{"compound": "GeP3", "space_group": "Pmm2", "method": "r2SCAN", "average QTAIM charge of Ge [e]": 0.61, "average QTAIM charge of P [e]": -0.20}
{"compound": "Hf4Ir7Ga6", "space_group": "Im-3m", "method": "r2SCAN", "interband part of Im ε(ω) at a photon energy of 3 eV": 25, "interband part of Im ε(ω) at a photon energy of 5 eV": 10}
{"compound": "RbCuMnCl5", "space_group": "C2/c", "method": "r2SCAN+U+rVV10", "EFG V_zz (Rb) [×10²¹ V/m²]": 3.57, "Rb-site field-gradient asymmetry parameter": 0.12, "magnitude of e²qQ/h at the Rb site [MHz]": 11.5, "highest Rb NQR frequency [MHz]": 5.77, "EFG V_zz (Cu) [×10²¹ V/m²]": -14.7, "Cu-site field-gradient asymmetry parameter": 0.00}
{"compound": "AgScV2O7", "space_group": "C2", "method": "r2SCAN", "electron effective mass in a direction tilted 14 degrees from the a axis [m₀]": 1.7, "electron m* at 14° relative to the a–b plane normal [m₀]": 2.7, "electron effective mass along the b axis [m₀]": 18}
{"compound": "BiNiSbO6", "space_group": "P4_2nm", "method": "r2SCAN+U", "log-log slope of magnetic moment versus volume": 0.00, "bulk modulus (K) [GPa]": 172}
{"compound": "Ti4AsTe5", "space_group": "C2/m", "method": "r2SCAN", "ħω_p [eV]": 2.02, "root mean square (RMS) electron velocity on the Fermi surface [×10⁵ m/s]": 2.93, "ρ_0 × λ [×10⁻¹⁶ Ω m²]": 37.0, "smallest intraband plasma frequency [eV]": 1.16, "maximum plasma frequency [eV]": 2.87, "resistivity × MFP along the best axis [×10⁻¹⁶ Ω m²]": 18.6}
{"compound": "V2O3(OH)", "space_group": "Pm", "method": "r2SCAN+U", "ΔH_f [eV per atom]": -2.19}
{"compound": "Ni2RhSe2", "space_group": "P-1", "method": "r2SCAN", "spectral extent of optical hyperbolicity [eV]": 0.00, "interband ε_2 averaged over 800–2500 nm": 48}